Calculated properties

Calculations on tetragonal Zr2SnTiO8 (I-42m, #121) with DFT (r2SCAN) (remark: without LO-TO splitting) yield a highest Γ-point phonon frequency of 731 cm-1.
With DFT-PBEsol, we obtain for orthorhombic Sr2BiNbO6 (Pmm2, #25) an a-axis length of 3.977 angstrom, a lattice parameter b of 7.819 angstrom, a unit cell dimension c of 5.353 angstrom, a crystallographic density Dx of 5.717 g cm⁻³, a mean NN distance of 2.084 angstrom and a min. Sr–1NN distance of 2.372 angstrom.